Simulation summary

| compound | space group | system | theory | remark | electron effective mass [m_e] |
|---|---|---|---|---|---|
| YAlN2 | P-6m2, hexagonal | - | DFT (PBE) | - | 0.16 |
| Ga2LuAlO6 | R3 | +2% uniaxial strain along [0001], other dimensions held | r2SCAN meta-GGA | - | 0.32 |
| GaAl2N3 | Pm, monoclinic | - | DFT-LDA | - | 0.28 |
| CsRbSnBr6 | F-43m | - | r²SCAN+D3(BJ) | - | 0.36 |
| ZrTiO4 | P21212 | - | r2SCAN meta-GGA | - | 3.61 |
| SnGeSi4O12 | C2, monoclinic | -2.4% biaxial strain in the (001) plane | RPBE | - | 0.80 |
| ordered W0.25Mo0.75Te2 | Imm2, orthorhombic | at 6 GPa | r²SCAN+rVV10 | doubtful | 0.41 |
| Ge2Y2Te5 | P-3m1 | - | DFT-LDA | - | 0.17 |
| ordered GaP0.5As0.5 | P-4m2, tetragonal | -0.5% biaxial strain in the (100) plane | DFT (PBE) | - | 0.05 |
| LiInNCl | R3m, rhombohedral | - | LAK | - | 0.23 |
| Ti2N2O | Imm2, orthorhombic | on the lattice of Ge2N2O | DFT (PBEsol) | - | 0.59 |
| Sr2PbSnO6 | Fm-3m, cubic | on the lattice of Sr2TiSnO6 | r2SCAN meta-GGA | - | 0.22 |
| ordered Ga0.5Al0.5As0.5P0.5 | Pm, monoclinic | -4.5% uniaxial strain along [010] | DFT (PBEsol) | - | 0.31 |
| ordered Hf0.5Zr0.5S2 | - | two-dimensional (2D) nanosheet, +1.5% biaxial strain in its plane | r2SCAN meta-GGA | doubtful | 0.58 |
| La2ScAlO6 | P4/mmm | at 4.5 GPa | r2SCAN meta-GGA | - | 0.57 |
| ordered BaZr0.5Ti0.5O3 | Fm-3m, cubic | - | WC | - | 0.58 |
| YSiGeNbO8 | I-4m2, tetragonal | - | r2SCAN meta-GGA | - | 2.65 |
| ordered Hf0.5Zr0.5Si0.5Ge0.5O4 | I-4m2, tetragonal | +1.2% biaxial strain in the (001) plane | DFT (PBE) | - | 1.84 |
| In5AlP6 | Pm | - | DFT-LDA | - | 0.06 |
| Li2BiNbO6 | R3, rhombohedral | - | DFT (PBE) | - | 0.78 |
| matlockite (PbFCl) | P4/nmm | - | DFT (PBE) | - | 0.46 |
| Zr3Ge3N8 | Imm2, orthorhombic | +2% uniaxial strain along [001] | DFT (PBEsol) | - | 0.27 |
| W2MoO9 | Cmmm | at 7.5 GPa | DFT (PBE) | doubtful | 0.24 |
| HgBe3S2Se2 | Pmm2, orthorhombic | - | LDA (VWN) | - | 0.23 |